## Co1 Pd2 Re1 (space group No. 139)
DFT (PBEsol) results
elastic Debye temperature: 416.0 K

## NiCu2 (space group Cmcm)
HSE06 hybrid DFT results
elastic Debye temperature: 384.1 K

## Ag2 S2 Sr1 (space group No. 139)
optB88-vdW results
elastic Debye temperature: 215.1 K

## Cu1 Li1 Se1 (space group No. 194)
r2SCAN meta-GGA results
elastic Debye temperature: 232.0 K

## ordered YIn₀.₅Ga₀.₅CO (space group No. 156)
r2SCAN meta-GGA results
elastic Debye temperature: 502.2 K

## In2Al3AsSb4 (space group Cm)
PET-OMat-S+D3(BJ) (machine-learned potential) results
elastic Debye temperature: 243.9 K

## Au1 Ce4 In2 Pt3 (space group No. 38)
DFT (PBEsol) results
elastic Debye temperature: 214.8 K

## C3 Ti3 Zr1 (space group No. 63)
r2SCAN meta-GGA results
elastic Debye temperature: 730.9 K

## TiC (space group P63/mmc)
MEAM (force field) results
elastic Debye temperature: 848.0 K
measured: TiC (Fm-3m): Debye temperature = 845 K (calorimetric, per gram-atom of alloy, low-temperature heat capacity)

## Au4 Mg1 Sc1 Zn2 (space group No. 166), R-3m order with 50% unlike pairs
MACE-MPA-0 (machine-learned potential) results
elastic Debye temperature: 175.1 K

## Cr1 Mo5 Ta6 (space group No. 71)
r2SCAN meta-GGA results
elastic Debye temperature: 303.8 K

## Hf1 La1 O6 P1 (space group No. 149)
DFT (PBEsol) results
elastic Debye temperature: 447.9 K